Crystal; Symmetry; System; Method; Remark; E_seg per Mn atom (bulk → relaxed cleavage surface, negative values weaken cohesion) [eV]; Relative change in relaxed work of separation with respect to the pure crystal [%]
Ir; Fm-3m; cleavage through a sheet of Mn on Ir sites in the (111) plane, 3.91 Mn per nm² or 1 per 4 primitive cells of the plane, neutral cell, cut between atomic planes 2.22 Å apart; PBEsol on rescaled r2SCAN geometries; the same calculation in r2SCAN missed its lab check; 0.17; 2.0